Simulation summary

triclinic La2AsO4(N3) (P-1, triclinic) by r²SCAN+rVV10 -> magnetic moment 0.00 μB per atom
Cs2AgGeBr4Cl2 (I4/mmm) by r²SCAN+rVV10 -> magnetic moment 0.00 μB per atom
rhombohedral Ti4GaC3 (R-3m, rhombohedral) by r²SCAN -> magnetic moment 0.00 μB per atom
orthorhombic LiBe2B4 (Immm, orthorhombic) by r²SCAN -> magnetic moment 0.00 μB per atom
tetragonal BaAg3Sn (I4mm, tetragonal) by r²SCAN -> magnetic moment 0.00 μB per atom
CuI (Cmcm) by r²SCAN+rVV10 -> magnetic moment 0.00 μB per atom
LiMg4Sn2B6 (P-3m1) by r²SCAN+rVV10 -> magnetic moment 0.00 μB per atom
triclinic VReO6 (P1, triclinic) by r²SCAN -> magnetic moment 0.00 μB per atom
Zr2Ge (I4/mcm) by PBEsol -> magnetic moment 0.00 μB per atom
orthorhombic K2PdBrF3 (Amm2, orthorhombic) by r²SCAN -> magnetic moment 0.00 μB per atom
orthorhombic ZrReBe (Pnma, orthorhombic) by r²SCAN -> magnetic moment 0.00 μB per atom
rhombohedral Tl4InBrCl4 (R-3m, rhombohedral) by r²SCAN+rVV10 -> magnetic moment 0.00 μB per atom
rhombohedral CsRaF3 (R3c, rhombohedral) by r²SCAN -> magnetic moment 0.00 μB per atom
tetragonal RbCaN (P4/nmm, tetragonal) by r²SCAN+rVV10 -> magnetic moment 0.00 μB per atom
hexagonal Ti2B2O (P-6m2, hexagonal) by r²SCAN -> magnetic moment 0.00 μB per atom
hexagonal BeS (P63mc, hexagonal) by r²SCAN+rVV10 -> magnetic moment 0.00 μB per atom